Calculated properties

Task: estimate the hybrid DFT (HSE06) result for PaCu2K2Te4 in C2/m, No. 12.
Answer: calculated smallest valence-to-conduction band separation at the same k-point 1.05 eV

Q: What does hybrid DFT (HSE06) give for LaOHS in P21/m, No. 11?
A: The calculated smallest valence-to-conduction band separation at the same k-point is 4.00 eV and the bandgap calculated with spin–orbit coupling (SOC) is 3.68 eV.